Calculated properties

Calculations on H_i in a-In-Ga-Zn-O (In:Ga:Zn = 1:3:6) (q = -1, H–In = 1.86 and 2.12 Å, nearest O at 2.62 Å from H) with r2SCAN (remark: a learned potential made the glass; this method's wavenumbers just missed their lab check) yield a highest-frequency H vibrational mode (harmonic) of 1390 cm⁻¹ and a Bader charge of the hydrogen atom of -0.45 e. Calculations on Mo_Ni at the (110) twin boundary of MnP-type NiSi (solute swapped for a Ni atom 2.9 Å from the plane of the boundary, one per 0.68 nm² of boundary area) with r2SCAN (remark: not checked against measurements) yield an E_seg relative to a substitutional site in bulk NiSi (negative if bound) of -0.25 eV. With ωB97M-V//ωB97X-D3(BJ), we obtain for gaseous MoCpMe2 (name: (cyclopentadienyl)dimethylmolybdenum) (remark: a ground state's spin is unsure) a Mo 4d character of the vertically ionized orbital of 69 %, a C 2p character of the vertically ionized orbital of 20 %, a H 1s character of the vertically ionized orbital of 5 % and a root-mean-square (RMS) radius of the orbital from which the electron is removed in vertical ionization of 1.6 angstrom. With HSE06 on r2SCAN geometries, we obtain for an O atom (bonded to 2 In and 1 Ga at 1.83 to 2.09 Å) in a-InGaO (In:Ga = 1:1) (defect-free, melt-quenched sample 1) (remark: such values missed their lab check; a learned potential made the glass) an oxygen-17 quadrupolar coupling C_Q of 5.18 MHz. With r2SCAN, we obtain for Cl substituting for Ti at the metastable form of the coincidence interface of C54 TiSi2(001) with N-terminated TiN(111) (substituting for Ti 2.3 Å from the interface plane, one solute atom per 1.38 nm², matched at 7:19 surface cells, rotated by 4.2°, TiN strained by -3.1% and -3.6%, with a the shortest axis and c the longest) (remark: not checked against measurements; an idealized interface, with no sites tried inside the TiN; the clean interface may be only metastable; the solute relaxes over 1 Å off that site) an E_seg relative to a substitutional site in bulk TiSi2 (negative if bound) of -2.64 eV. Calculations on interstitial Co (Co_{i}) in sapphire (aluminum(III) oxide) (M_tot = 2 μ_B at q = +1, M_tot = 1 μ_B at q = 0) with HISS (remark: one charge is never the lowest (negative U)) yield an offset ΔQ of the potential energy curve minima for charge states +1 and 0 of 4.72 amu^½ Å and a largest single-atom relaxation between charge states +1 and 0 of 0.51 angstrom. With r2SCAN+rVV10, we obtain for the reaction Mg(Me2amd)2* + 2 H* (on O) → Mg vacancy holding 2 H + Mg(Me2amd)2(g) (Me2amd = N,N'-dimethylacetamidinate) at a top Mg atom (originally bonded to 5 O) on clean MgO(100) slab (cell area 1.41 nm²) (remark: not checked against measurements; a state may be metastable) an energy to desorb the etch product of 2.85 eV. Calculations on BCl3 adsorbed on the clean GaN(10-10) surface (undissociated, 1.01 molecules/nm²) with r2SCAN+rVV10 (remark: at best metastable, as a reacted form is lower in r2SCAN+rVV10) yield a net Bader charge of the adsorbate of 0.03 e and a vacuum level shift ΔE_vac due to adsorption of -0.55 eV. Calculations on a Cu substitutional on Zn (Cu_{Zn}) in zinc monoxide (charge +1, spin 1, about C1 symmetry, nucleus: Cu with 4 O at 1.88 to 1.91 Å, part of the defect and with the most spin) with HSE06 (remark: not checked against measurements; the sign means little, as η is near 1) yield a ⁶³Cu quadrupole coupling constant C_Q of -55.5 MHz and a quadrupolar asymmetry parameter η_Q of 0.97. With rev-vdW-DF2, we obtain for a bilayer of α-In2Se3-type Ga2S3 (fourfold side down) in AbBcA CaAbC stacking (stacking notation starts at the bottom, capitals mark anions) (remark: not checked against measurements) a valence band maximum with respect to the top-surface vacuum level of -6.960 eV and an E_CBM w.r.t. the vacuum above the top surface of -6.640 eV. With r2SCAN+rVV10, we obtain for the reaction SiCl2(g) + Cl* → SiCl3* (insertion in a surface bond) at a surface Si atom on chlorine-terminated Si(111) surface (surface supercell of 1.15 nm²) a TS distance between the two Si atoms that become bonded of 2.78 angstrom, a transition-state interatomic distance of the Si–Cl bond made in the reaction of 2.30 angstrom, a TS bond length of the Si–Cl bond that is cleaved of 2.27 angstrom and a lower bound on the imaginary frequency of the transition state of 128 cm⁻¹. Calculations on one Ar atom in borosilicate glass with four B to 15 Si (modelled as Si30B8O72) (at one cell's bottleneck, in a ring of 6 Si, 2 B and 8 O atoms, centred 2.02 Å from the nearest atom of the undisturbed glass, closest contact Ar to O 2.57 Å) with r2SCAN on r2SCAN+rVV10 geometries (remark: not checked against measurements; the glass is a bond-switching model) yield an overall permeation barrier along the optimal minimum-energy path (MEP) through the glass, referenced to the isolated gas species of 1.49 eV and a diffusion activation energy E_D (maximum along the most favourable pathway through the glass, measured from the most stable site) of 1.58 eV. With DD-PBE0 on r2SCAN geometries, we obtain for interstitially incorporated Co in amorphous HfO2 (in charge state +2, E_F = (E_VBM + E_CBM)/2, averaged over the most favourable site per cell) (remark: not checked against measurements; a learned potential made the glass) a dissolution energy with respect to a free Co atom of -3.67 eV. Calculations on the mean line of the regular B atoms inside the h-BN in a stack of h-BN on monolayer WSe2 with PBEsol on HSE06+D3(BJ) geometries (remark: one small model of the interface) yield an atom-to-atom standard deviation σ of the B 1s chemical shift (initial state) of 0.00 eV. Calculations on the reaction Al(CH3)BrCl* → AlBrCl* + CH3* on Al-terminated Al3Ti(110) with rev-vdW-DF2 (remark: this method puts whole depositions too far uphill) yield a reaction energy E_rxn, non-interacting separate adsorbates of 0.34 eV. With r2SCAN with HSE06 band edges + a polaron self-interaction correction, we obtain for a F substitutional on O (F_{O}) in hafnium(IV) oxide in Pca2_1 (substitutional site 4a, first coordination shell 3 × Hf and 1 × O, average site-to-neighbour distance 2.21 Å) (remark: a charge may not be stable; this method missed its lab check on levels) a no-phonon line energy for hole trapping by the defect in charge state 0 of 5.41 eV, a relaxation energy E_rel (hole capture, initial charge 0) of 1.03 eV, a mean phonon energy ħω for hole capture at q = 0 of 60 meV, a lower bound on the electron–phonon coupling strength (Huang–Rhys S) for hole capture at defect charge 0 of 17.2, a ΔE_b (classical, nonradiative hole capture, q = 0) of 4.63 eV and an emission FWHM at 300 K for hole capture in charge state 0 of 0.65 eV.